{"compound": "amorphous InGaZnO4 generated with a cooling rate of 270 K/ps", "system": "Zn atom (bonded to 4 O; 3.80 Å from the defect) at interstitial H (charge -1; as H on metal; nearest metals In at 1.8 Å, Zn at 2.1 Å, In at 2.8 Å, Ga at 3.1 Å and Zn at 3.3 Å)", "method": "r²SCAN", "remark": "such values missed their lab check; a learned potential made the glass; usually not the lowest form at this charge; includes a lasting rearrangement of the glass", "⁶⁷Zn quadrupole coupling constant (C_Q) [MHz]": -26.9, "quadrupolar asymmetry parameter ηQ": 0.62}
{"compound": "amorphous In-Ga-Zn oxide (In:Ga:Zn = 1:1:4)", "system": "Zn atom (bonded to 4 O; 3.62 Å from the defect) at interstitial H (charge +1; as a hydroxyl; nearest metals Ga at 2.4 Å, Zn at 2.6 Å, In at 2.6 Å, Ga at 3.1 Å and Ga at 3.5 Å)", "method": "LAK on r2SCAN geometries", "remark": "such values missed their lab check; a learned potential made the glass", "⁶⁷Zn quadrupole coupling constant (C_Q) [MHz]": 21.4}
{"compound": "indium zinc oxide (amorphous, 1 In per 3 Zn)", "system": "Zn atom (bonded to 4 O; 2.66 Å from the defect) at interstitial H (charge +1; as a hydroxyl; nearest metals Zn at 2.3 Å, Zn at 2.3 Å, Zn at 2.5 Å, Zn at 2.5 Å and In at 2.6 Å)", "method": "HSE06 on r2SCAN geometries", "remark": "such values missed their lab check; a learned potential made the glass", "⁶⁷Zn quadrupole coupling constant (C_Q) [MHz]": -6.1}